Relaxed structures from a DFT study of these cases:
- interstitial O in Al3Hf (I4/mmm)
- interstitial O next to a vacancy of Hf in Al3Hf (I4/mmm)
- off-center O on Al's site in Al3Hf (I4/mmm)

They can include metastable forms and reference structures, such as a clean host or a free molecule. Learned potentials proposed many of the starting structures, and made any amorphous part.

A periodic cell (Al192Hf64O), relaxed in r2SCAN:
257
Lattice="0 0 17.7043 0 15.692 8.8522 -15.692 0 8.8522" pbc="T T T"
Al -1.962 0.034 2.492
Hf -5.914 1.975 4.449
Hf -1.962 1.989 4.441
Hf -1.961 5.88 4.428
Al 0.001 7.844 4.424
Al -3.949 0.014 4.464
Al -3.944 3.934 4.451
Al -9.812 -0.001 6.642
Al -5.897 0 6.648
Al -1.962 0.005 6.647
Al -7.855 1.966 6.646
Al -3.935 1.966 6.647
Al -5.89 3.932 6.647
Al -1.961 3.93 6.646
Al -3.924 5.89 6.643
Al 0.001 5.89 6.643
Al -1.962 7.847 6.639
Al -1.962 1.963 8.849
Hf -11.776 0.002 8.857
Hf -7.85 0 8.855
Hf -3.925 0 8.852
Al -13.733 1.96 8.858
Al -9.81 1.962 8.857
Al -5.888 1.963 8.856
Hf -11.771 3.923 8.855
Hf -7.849 3.926 8.856
Hf -3.924 3.926 8.853
Hf 0.001 3.926 8.853
Al -9.809 5.886 8.853
Al -5.886 5.887 8.854
Al -1.962 5.888 8.857
Hf -7.847 7.847 8.853
Hf -3.923 7.849 8.853
Hf 0 7.849 8.853
Al -5.886 9.807 8.855
Al -1.962 9.813 8.855
Al -9.81 0 11.067
Al -5.891 -0.001 11.059
Al -15.608 2.043 11.14
Al -11.768 1.961 11.07
Al -7.849 1.961 11.065
Al -3.924 1.964 11.057
Al 0.001 1.964 11.057
Al -13.701 3.949 11.08
Al -9.806 3.925 11.068
Al -5.886 3.925 11.066
Al -1.962 3.928 11.06
Al -11.759 5.895 11.068
Al -7.846 5.886 11.065
Al -3.925 5.889 11.063
Al -9.804 7.849 11.065
Al -5.884 7.848 11.065
Al -1.962 7.848 11.064
Al -7.847 9.807 11.066
Al -3.924 9.808 11.068
Al 0.001 9.808 11.068
Al -5.892 11.767 11.069
Al -1.962 11.765 11.059
Al -3.934 13.712 11.082
Al -15.666 0.014 13.316
Al -7.846 0 13.277
Hf -13.701 1.975 13.301
Hf -9.805 1.963 13.282
Hf -5.882 1.959 13.278
Hf -1.962 1.968 13.259
Al -15.671 3.934 13.303
Al -11.756 3.935 13.287
Al -7.844 3.923 13.277
Al -3.924 3.93 13.259
Al 0.001 3.93 13.259
Hf -13.72 5.895 13.285
Hf -9.801 5.888 13.28
Hf -5.886 5.887 13.277
Hf -1.962 5.892 13.272
Al -11.761 7.848 13.279
Al -7.844 7.848 13.279
Al -3.925 7.848 13.277
Hf -13.725 9.8 13.275
Hf -9.804 9.807 13.278
Hf -5.885 9.808 13.278
Hf -1.961 9.805 13.279
Al -11.766 11.764 13.272
Al -7.849 11.767 13.283
Al -3.926 11.77 13.27
Hf -9.809 13.728 13.279
Hf -5.895 13.729 13.286
Hf -1.962 13.725 13.273
Al -13.718 0 15.5
Al -9.803 -0.001 15.494
Al -5.899 0.004 15.483
Al -15.68 1.966 15.5
Al -11.76 1.966 15.498
Al -7.847 1.965 15.493
Al -3.918 1.962 15.483
Al -0.005 1.962 15.483
Al -13.725 3.932 15.499
Al -9.802 3.926 15.495
Al -5.884 3.924 15.492
Al -1.962 3.964 15.452
Al -11.762 5.889 15.495
Al -7.844 5.885 15.493
Al -3.929 5.891 15.488
Al -13.724 7.845 15.493
Al -9.804 7.846 15.493
Al -5.886 7.848 15.491
Al -1.962 7.846 15.489
Al -15.681 9.8 15.489
Al -11.763 9.803 15.491
Al -7.846 9.808 15.493
Al -3.924 9.807 15.49
Al 0.001 9.807 15.49
Al -13.718 11.754 15.486
Al -9.807 11.767 15.492
Al -5.885 11.768 15.491
Al -1.961 11.763 15.489
Al -11.768 13.725 15.493
Al -7.851 13.729 15.494
Al -3.927 13.729 15.491
Al -1.962 2.04 17.509
Hf -15.69 0 17.705
Hf -11.765 0 17.707
Hf -7.839 0.002 17.709
Al -13.727 1.963 17.708
Al -9.805 1.962 17.709
Al -5.882 1.96 17.71
Hf -11.766 3.926 17.708
Hf -7.844 3.923 17.707
Hf -3.936 3.927 17.707
Al -13.729 5.887 17.706
Al -9.806 5.886 17.705
Al -5.889 5.888 17.705
Al -1.961 5.876 17.714
Hf -11.768 7.847 17.705
Hf -7.846 7.847 17.705
Hf -3.922 7.841 17.704
Hf -0.001 7.841 17.704
Al -13.729 9.807 17.707
Al -9.805 9.805 17.704
Al -5.884 9.806 17.701
Al -1.962 9.804 17.704
Hf -15.688 11.777 17.699
Hf -11.763 11.761 17.705
Hf -7.848 11.767 17.704
Hf -3.923 11.768 17.7
Hf 0 11.768 17.7
Al -13.71 13.713 17.712
Al -9.81 13.73 17.705
Al -5.887 13.729 17.701
Al -1.962 13.73 17.699
Hf -15.681 15.668 17.691
O -1.961 0.461 18.462
Al -13.724 -0.001 19.911
Al -9.805 0 19.919
Al -11.766 1.961 19.917
Al -7.847 1.961 19.922
Al -13.729 3.925 19.918
Al -9.809 3.925 19.92
Al -5.914 3.949 19.933
Al -1.961 3.89 19.903
Al -15.69 5.889 19.915
Al -11.769 5.886 19.918
Al -7.856 5.895 19.92
Al -3.924 5.878 19.925
Al 0.001 5.878 19.925
Al -13.731 7.848 19.917
Al -9.811 7.849 19.917
Al -5.885 7.843 19.916
Al -1.961 7.84 19.916
Al -11.768 9.807 19.918
Al -7.848 9.805 19.916
Al -3.925 9.802 19.912
Al -13.723 11.767 19.921
Al -9.808 11.767 19.918
Al -5.888 11.763 19.911
Al -1.961 11.765 19.908
Al -15.681 13.712 19.934
Al -11.765 13.73 19.921
Al -7.849 13.728 19.914
Al -3.927 13.726 19.907
Al -13.745 15.689 19.93
Al -1.961 15.689 19.907
Al -4.007 2.043 19.992
Al -11.769 0 22.129
Hf -13.733 1.959 22.13
Hf -9.81 1.963 22.134
Al -11.771 3.923 22.129
Al -7.859 3.935 22.139
Hf -13.729 5.887 22.129
Hf -9.814 5.888 22.132
Hf -5.895 5.895 22.137
Al -15.69 7.848 22.129
Al -11.771 7.848 22.131
Al -7.854 7.848 22.131
Al -3.924 7.844 22.128
Hf -13.73 9.808 22.131
Hf -9.811 9.807 22.13
Hf -5.89 9.8 22.127
Hf -1.961 9.803 22.124
Al -15.689 11.77 22.122
Al -11.766 11.767 22.136
Al -7.849 11.764 22.125
Al -3.933 11.759 22.099
Hf -13.72 13.729 22.138
Hf -9.806 13.728 22.131
Hf -5.892 13.726 22.12
Hf -1.961 13.718 22.115
Al -11.76 15.69 22.132
Al -3.925 15.687 22.085
Al -1.961 15.675 24.231
Al -13.716 0.004 24.335
Al -11.768 1.965 24.345
Al -13.731 3.924 24.344
Al -9.813 3.926 24.347
Al -15.686 5.891 24.34
Al -11.771 5.885 24.346
Al -7.853 5.889 24.348
Al -13.729 7.848 24.344
Al -9.811 7.846 24.345
Al -5.891 7.845 24.346
Al -11.769 9.808 24.345
Al -7.852 9.803 24.343
Al -3.934 9.8 24.341
Al -1.961 11.709 24.292
Al -13.73 11.768 24.343
Al -9.808 11.767 24.344
Al -5.897 11.754 24.338
Al -15.688 13.729 24.343
Al -11.764 13.729 24.346
Al -7.847 13.725 24.345
Al -3.977 13.716 24.294
Al -1.961 13.648 26.146
Hf -3.934 15.668 26.544
Hf -15.679 3.927 26.559
Al -13.726 5.888 26.557
Hf -11.769 7.847 26.557
Al -13.731 9.806 26.553
Al -9.81 9.805 26.556
Hf -11.767 11.767 26.556
Hf -7.852 11.761 26.558
Hf -3.927 11.777 26.551
Al -13.728 13.729 26.554
Al -9.805 13.73 26.557
Al -5.905 13.713 26.564
Al -13.73 7.843 28.769
Al -15.69 9.802 28.764
Al -11.767 9.805 28.768
Al -13.727 11.763 28.763
Al -9.807 11.767 28.77
Al -15.688 13.726 28.759
Al -11.766 13.728 28.767
Al -7.85 13.73 28.773
Al -5.87 15.689 28.782
Al -15.69 15.687 30.937
Al -15.682 11.759 30.951
Hf -13.723 13.726 30.972
Al -7.855 15.69 30.984
Al -15.638 13.716 33.146

A periodic cell (Al192Hf64O), relaxed in r2SCAN:
257
Lattice="0 0 17.7043 0 15.692 8.8522 -15.692 0 8.8522" pbc="T T T"
Al -1.961 0.016 2.241
Al -7.85 0.001 4.43
Al -3.924 0.001 4.442
Al 0.001 0.001 4.442
Hf -5.886 1.963 4.427
Hf -1.961 1.966 4.432
Al -3.924 3.927 4.43
Al 0.001 3.927 4.43
Hf -1.962 5.888 4.428
Al -5.89 0.001 6.638
Al -1.961 0.004 6.637
Al -7.849 1.963 6.639
Al -3.924 1.967 6.638
Al 0.001 1.967 6.638
Al -5.886 3.926 6.639
Al -1.962 3.929 6.639
Al -3.921 5.891 6.638
Al -0.002 5.891 6.638
Al -1.962 7.867 6.643
Hf -3.928 0.005 8.84
Al -5.889 1.966 8.844
Al -1.962 1.968 8.839
Hf -15.683 0.009 8.869
Hf -11.767 0.003 8.856
Hf -7.851 0.001 8.85
Al -13.726 1.966 8.862
Al -9.808 1.964 8.851
Hf -11.767 3.925 8.853
Hf -7.849 3.926 8.851
Hf -3.924 3.928 8.85
Hf 0.001 3.928 8.85
Al -9.808 5.885 8.852
Al -5.887 5.885 8.851
Al -1.962 5.887 8.856
Hf -7.848 7.844 8.853
Hf -3.926 7.844 8.856
Al -5.889 9.803 8.862
Al -1.962 9.798 8.918
Hf -3.932 11.76 8.869
Al -1.962 13.731 9.061
Al -1.962 0.038 11.012
Al -13.724 0.007 11.074
Al -9.805 0.001 11.068
Al -5.891 0.007 11.057
Al -15.685 1.968 11.074
Al -11.764 1.965 11.068
Al -7.849 1.965 11.064
Al -3.93 1.968 11.057
Al -13.727 3.928 11.068
Al -9.807 3.924 11.067
Al -5.888 3.926 11.064
Al -1.962 3.921 11.064
Al -11.768 5.885 11.067
Al -7.847 5.884 11.067
Al -3.924 5.882 11.068
Al 0.001 5.882 11.068
Al -9.808 7.845 11.067
Al -5.888 7.841 11.068
Al -1.962 7.838 11.073
Al -7.851 9.804 11.068
Al -3.93 9.801 11.074
Al -5.891 11.762 11.074
Al -1.962 11.753 11.093
Al -3.939 13.731 11.093
Al -11.765 0.001 13.282
Al -3.938 0.015 13.252
Hf -1.962 1.934 13.286
Hf -13.729 1.963 13.279
Hf -9.805 1.961 13.278
Hf -5.888 1.965 13.277
Al -11.768 3.924 13.278
Al -7.847 3.924 13.278
Al -3.919 3.917 13.277
Al -0.004 3.917 13.277
Hf -13.731 5.887 13.278
Hf -9.808 5.885 13.279
Hf -5.884 5.882 13.278
Hf -1.962 5.881 13.281
Al -11.768 7.845 13.278
Al -7.847 7.845 13.278
Al -3.924 7.842 13.282
Al 0.001 7.842 13.282
Hf -13.727 9.804 13.277
Hf -9.81 9.808 13.278
Hf -5.886 9.806 13.279
Hf -1.962 9.803 13.284
Al -7.85 11.768 13.282
Al -3.924 11.768 13.294
Al 0.001 11.768 13.294
Hf -9.811 13.731 13.281
Hf -5.889 13.731 13.284
Hf -1.961 13.731 13.287
Al -13.725 0.001 15.49
Al -5.888 0.02 15.489
Al -11.766 1.963 15.491
Al -7.851 1.966 15.491
Al -3.943 1.965 15.489
Al -13.729 3.926 15.491
Al -9.807 3.923 15.49
Al -5.889 3.928 15.491
Al -1.962 3.902 15.495
Al -11.769 5.885 15.49
Al -7.846 5.884 15.49
Al -3.921 5.878 15.49
Al -0.002 5.878 15.49
Al -13.726 7.841 15.491
Al -9.808 7.846 15.49
Al -5.886 7.843 15.491
Al -1.962 7.84 15.491
Al -15.672 9.804 15.489
Al -11.764 9.803 15.491
Al -7.849 9.806 15.491
Al -3.924 9.802 15.49
Al 0.001 9.802 15.49
Al -13.727 11.749 15.489
Al -9.814 11.771 15.49
Al -5.89 11.768 15.49
Al -1.962 11.765 15.489
Al -11.79 13.731 15.495
Al -7.852 13.731 15.491
Al -3.927 13.731 15.489
Al -9.814 15.69 15.49
Al -1.962 0.052 15.565
Hf -15.687 0.005 17.692
Hf -11.764 0.001 17.702
Hf -7.848 0.003 17.708
Hf -3.932 0.009 17.721
Al -13.726 1.966 17.696
Al -9.807 1.964 17.703
Al -5.889 1.966 17.714
Hf -11.766 3.926 17.703
Hf -7.848 3.925 17.706
Hf -3.926 3.925 17.708
Al -13.728 5.885 17.703
Al -9.808 5.885 17.704
Al -5.887 5.884 17.703
Al -1.961 5.882 17.708
Hf -15.689 7.844 17.708
Hf -11.767 7.844 17.706
Hf -7.849 7.843 17.703
Hf -3.924 7.841 17.702
Hf 0.001 7.841 17.702
Al -13.726 9.803 17.714
Al -9.808 9.805 17.703
Al -5.889 9.803 17.696
Al -1.962 9.801 17.691
Hf -15.683 11.76 17.721
Hf -11.767 11.766 17.708
Hf -7.851 11.768 17.702
Hf -3.928 11.764 17.692
Al -9.81 13.731 17.708
Al -5.891 13.731 17.691
Al -1.962 13.731 17.694
Al -1.961 1.971 17.771
Al -13.721 13.731 17.771
Al -13.724 0.007 19.909
Al -9.81 0.001 19.92
Al -5.891 0.007 19.926
Al -15.685 1.968 19.909
Al -11.766 1.965 19.916
Al -7.851 1.965 19.92
Al -3.93 1.968 19.926
Al -13.727 3.926 19.916
Al -9.808 3.924 19.919
Al -5.888 3.928 19.92
Al -1.961 3.931 19.925
Al -11.768 5.884 19.919
Al -7.847 5.885 19.919
Al -3.924 5.887 19.92
Al 0.001 5.887 19.92
Al -13.727 7.841 19.92
Al -9.807 7.845 19.919
Al -5.888 7.843 19.916
Al -1.961 7.848 19.916
Al -15.685 9.801 19.926
Al -11.764 9.804 19.92
Al -7.849 9.804 19.916
Al -3.93 9.801 19.909
Al -1.961 11.731 19.864
Al -13.724 11.762 19.926
Al -9.805 11.768 19.92
Al -5.891 11.762 19.909
Al -15.676 13.731 19.946
Al -11.761 13.731 19.925
Al -7.844 13.731 19.916
Al -3.961 13.731 19.864
Hf -1.961 13.731 22.006
Al -15.677 0.015 22.104
Hf -13.727 1.965 22.129
Hf -9.81 1.961 22.13
Al -11.768 3.924 22.13
Al -7.847 3.924 22.13
Hf -13.731 5.882 22.13
Hf -9.808 5.885 22.131
Hf -5.884 5.887 22.13
Al -11.768 7.845 22.13
Al -7.847 7.845 22.13
Al -3.919 7.852 22.129
Al -0.004 7.852 22.129
Hf -13.729 9.806 22.131
Hf -9.805 9.808 22.13
Hf -5.888 9.804 22.129
Hf -1.961 9.835 22.138
Al -11.765 11.768 22.134
Al -7.84 11.773 22.129
Al -3.938 11.754 22.104
Hf -13.726 13.731 22.136
Hf -9.804 13.731 22.133
Hf -5.857 13.731 22.138
Al -7.84 15.688 22.129
O -1.961 13.731 24.052
Al -13.727 0.02 24.341
Al -15.672 1.965 24.341
Al -11.764 1.966 24.343
Al -13.726 3.928 24.343
Al -9.808 3.923 24.342
Al -11.769 5.884 24.342
Al -7.846 5.885 24.342
Al -13.729 7.843 24.343
Al -9.807 7.846 24.342
Al -5.889 7.841 24.343
Al -11.766 9.806 24.343
Al -7.851 9.803 24.343
Al -3.943 9.804 24.341
Al -5.888 11.749 24.341
Al -13.725 11.768 24.343
Al -9.801 11.771 24.342
Al -15.688 13.731 24.341
Al -11.763 13.731 24.343
Al -7.825 13.731 24.347
Al -9.801 15.69 24.342
Al -1.961 11.717 24.417
Al -3.975 13.731 24.417
Al -13.726 9.803 26.548
Hf -15.687 11.764 26.544
Al -13.724 13.731 26.543
Hf -15.689 3.925 26.56
Al -13.728 5.884 26.555
Hf -11.766 7.843 26.555
Al -9.807 9.805 26.555
Hf -11.764 11.768 26.555
Hf -7.848 11.766 26.56
Al -9.805 13.731 26.56
Al -5.894 13.731 26.623
Al -15.654 13.731 28.716
Al -13.727 7.843 28.768
Al -15.685 9.801 28.762
Al -11.766 9.804 28.768
Al -13.724 11.762 28.762
Al -9.81 11.768 28.772
Al -11.771 13.731 28.768
Al -7.854 13.731 28.777
Al -15.677 11.754 30.956
Al -11.775 11.773 30.981
Hf -13.758 13.731 30.99
Al -11.775 15.688 30.981
Al -15.64 13.731 33.269

A periodic cell (Al192Hf64O), relaxed in r2SCAN:
257
Lattice="0 0 17.7043 0 15.692 8.8522 -15.692 0 8.8522" pbc="T T T"
Al -0.002 1.989 2.231
Al -7.848 0 4.429
Al 0.001 0.001 4.417
Hf -5.887 1.962 4.428
Hf -1.963 1.961 4.423
Al -3.924 3.924 4.428
Al -0.002 3.925 4.43
Hf -1.963 5.886 4.427
Al 0.001 7.842 4.428
Al -9.805 0 6.639
Al -5.886 -0.001 6.638
Al -1.961 0.001 6.635
Al -7.846 1.961 6.64
Al -3.922 1.961 6.638
Al -0.001 1.962 6.635
Al -5.886 3.922 6.639
Al -1.962 3.924 6.64
Al -3.925 5.882 6.64
Al 0.001 5.884 6.639
Al -1.966 7.839 6.64
Hf -3.923 0 8.849
Al -5.887 1.961 8.848
Al -1.961 1.962 8.85
Hf -7.847 0 8.852
Hf 0 0 8.851
Hf -15.615 0.077 8.866
Al -9.807 1.962 8.853
Hf -11.745 3.947 8.855
Hf -7.846 3.923 8.853
Hf -3.925 3.92 8.854
Hf 0 3.923 8.852
Al -9.796 5.896 8.854
Al -5.885 5.883 8.851
Al -1.963 5.881 8.851
Hf -3.928 7.84 8.852
Hf 0 7.844 8.854
Hf -7.84 7.852 8.853
Al -5.88 9.812 8.855
Al -1.974 9.792 8.854
Al -1.941 13.751 8.853
Al -0.005 13.725 11.037
Al -1.967 15.687 11.037
Al -9.81 0 11.068
Al -5.896 0 11.057
Al -11.756 1.975 11.067
Al -7.848 1.962 11.064
Al -3.926 1.963 11.061
Al -13.717 3.936 11.067
Al -9.802 3.929 11.068
Al -5.887 3.923 11.066
Al -1.959 3.922 11.067
Al -11.763 5.89 11.068
Al -7.844 5.889 11.065
Al -3.925 5.884 11.065
Al -0.002 5.885 11.068
Al -9.803 7.848 11.065
Al -5.884 7.848 11.066
Al -1.965 7.842 11.066
Al -7.844 9.808 11.066
Al -3.924 9.805 11.064
Al -5.887 11.768 11.064
Al -1.964 11.76 11.067
Al -3.932 13.728 11.067
Al 0.001 0.001 13.222
Al -7.85 0.001 13.28
Hf -13.73 1.962 13.274
Hf -9.806 1.964 13.28
Hf -5.891 1.966 13.277
Hf -1.963 1.951 13.288
Al -11.767 3.925 13.284
Al -7.849 3.928 13.276
Al -3.926 3.927 13.269
Al -0.002 3.926 13.275
Hf -13.728 5.886 13.28
Hf -9.806 5.886 13.278
Hf -5.887 5.888 13.276
Hf -1.964 5.887 13.279
Al -11.764 7.843 13.276
Al -7.845 7.847 13.274
Al -3.925 7.846 13.277
Al 0 7.844 13.281
Hf -13.726 9.801 13.277
Hf -9.804 9.805 13.276
Hf -5.884 9.808 13.278
Hf -1.963 9.805 13.28
Al -7.846 11.767 13.277
Al -3.922 11.77 13.28
Al -0.002 11.766 13.278
Hf -9.805 13.728 13.279
Hf -5.887 13.729 13.28
Hf -1.958 13.734 13.264
Al -3.926 15.69 13.278
Al -2.154 0.117 15.443
Al -13.73 -0.001 15.488
Al -9.808 0.001 15.491
Al -5.899 0.003 15.483
Al -11.769 1.961 15.491
Al -7.852 1.967 15.493
Al -3.99 2.031 15.509
Al -13.731 3.923 15.491
Al -9.809 3.924 15.491
Al -5.909 3.947 15.491
Al -1.973 3.937 15.495
Al -11.768 5.883 15.491
Al -7.851 5.891 15.489
Al -3.928 5.889 15.49
Al 0 5.887 15.491
Al -13.725 7.84 15.493
Al -9.801 7.841 15.489
Al -5.887 7.848 15.49
Al -1.963 7.846 15.492
Al -15.689 9.793 15.483
Al -11.745 9.783 15.491
Al -7.844 9.805 15.49
Al -3.924 9.808 15.49
Al -0.001 9.806 15.491
Al -13.661 11.702 15.509
Al -9.803 11.764 15.49
Al -5.884 11.768 15.49
Al -1.96 11.769 15.486
Al -11.755 13.719 15.495
Al -7.846 13.729 15.492
Al -3.923 13.732 15.486
Al 0.001 13.731 15.487
Hf -11.769 0 17.704
Hf -7.848 0 17.706
Hf -4.002 0.024 17.725
Al -13.731 1.961 17.692
Al -9.81 1.962 17.705
Al -5.911 1.986 17.722
Al -1.997 1.965 17.681
Hf -11.77 3.922 17.706
Hf -7.857 3.932 17.707
Hf -3.936 3.938 17.711
Hf -0.002 3.917 17.709
Al -13.73 5.882 17.705
Al -9.808 5.884 17.707
Al -5.892 5.891 17.709
Al -1.962 5.886 17.707
Hf -11.76 7.835 17.707
Hf -7.847 7.845 17.704
Hf -3.924 7.845 17.704
Hf 0 7.845 17.704
Al -13.706 9.781 17.722
Al -9.801 9.8 17.709
Al -5.885 9.807 17.702
Al -1.962 9.806 17.7
Hf -15.668 11.69 17.725
Hf -11.754 11.756 17.711
Hf -7.847 11.768 17.704
Hf -3.923 11.769 17.701
Hf 0 11.769 17.701
Al -13.727 13.695 17.681
Al -9.806 13.73 17.707
Al -5.886 13.73 17.7
Al -1.962 13.73 17.684
Hf -11.775 15.69 17.709
Al -13.728 0.002 19.913
Al -9.807 -0.002 19.92
Al -5.897 0.003 19.925
Al -15.69 1.964 19.913
Al -11.768 1.961 19.919
Al -7.855 1.966 19.923
Al -3.93 1.97 19.919
Al -13.731 3.924 19.919
Al -9.808 3.924 19.92
Al -5.893 3.929 19.923
Al -1.971 3.931 19.922
Al -11.768 5.884 19.92
Al -7.849 5.885 19.921
Al -3.928 5.889 19.921
Al 0 5.882 19.92
Al -13.726 7.837 19.923
Al -9.807 7.843 19.921
Al -5.888 7.846 19.917
Al -1.963 7.843 19.915
Al -15.689 9.795 19.925
Al -11.763 9.799 19.923
Al -7.846 9.804 19.917
Al -3.927 9.802 19.915
Al 0 9.796 19.909
Al -13.722 11.762 19.919
Al -9.803 11.764 19.921
Al -5.89 11.765 19.915
Al -1.966 11.764 19.908
Al -11.761 13.721 19.922
Al -7.849 13.729 19.915
Al -3.928 13.726 19.908
Al -0.003 13.726 19.903
Al -13.703 15.69 19.935
Al -1.966 15.689 19.903
Hf -13.721 1.971 22.127
Hf -9.807 1.962 22.132
Al -11.765 3.927 22.128
Al -7.847 3.924 22.133
Hf -13.73 5.885 22.132
Hf -9.807 5.885 22.132
Hf -5.887 5.885 22.133
Al -11.768 7.845 22.133
Al -7.848 7.844 22.131
Al -3.928 7.842 22.131
Hf -13.73 9.805 22.132
Hf -9.807 9.805 22.133
Hf -5.89 9.802 22.129
Hf -1.966 9.793 22.123
Al -11.768 11.768 22.132
Al -7.85 11.764 22.131
Al -3.932 11.76 22.121
Al -0.009 11.751 22.06
Hf -13.731 13.729 22.127
Hf -9.806 13.729 22.132
Hf -5.899 13.726 22.123
Hf -1.974 13.718 22.101
Al -11.767 15.69 22.134
Al -3.941 15.683 22.06
Al -13.662 0.02 24.327
Al -15.672 2.03 24.327
Al -11.752 1.976 24.344
Al -13.716 3.94 24.344
Al -9.799 3.931 24.343
Al -11.761 5.893 24.343
Al -7.844 5.887 24.345
Al -13.731 7.846 24.344
Al -9.805 7.848 24.345
Al -5.886 7.845 24.344
Al -11.77 9.806 24.343
Al -7.847 9.806 24.344
Al -3.929 9.802 24.343
Al -1.972 11.731 24.329
Al -13.731 11.77 24.342
Al -9.81 11.767 24.344
Al -5.89 11.763 24.343
Al -11.768 13.73 24.344
Al -7.853 13.726 24.345
Al -3.961 13.72 24.329
O -1.014 14.678 25.144
Al -13.676 2.016 26.553
Al -13.73 5.885 26.557
Hf -11.769 7.846 26.557
Al -13.731 9.805 26.553
Al -9.809 9.807 26.556
Hf -11.772 11.767 26.558
Hf -7.852 11.764 26.556
Hf -3.911 11.781 26.553
Al -13.73 13.731 26.554
Al -9.811 13.729 26.555
Al -5.9 13.718 26.558
Al -13.73 7.844 28.768
Al -11.769 9.805 28.77
Al -13.729 11.766 28.765
Al -9.808 11.767 28.77
Al -11.77 13.733 28.772
Al -7.85 13.727 28.771
Al -11.765 11.766 30.973
Hf -13.741 13.729 30.993
Al -11.766 15.69 30.979
Al -15.575 13.538 33.147
